Calculated properties

ScInTe2 (scandium indium telluride) [#166], (10-17)-oriented surface | r²SCAN | surface energy 0.3 J/m2
In31TcTe16Se32 [Cm], (11-1) surface | r²SCAN+rVV10 | surface energy 0.4 J/m2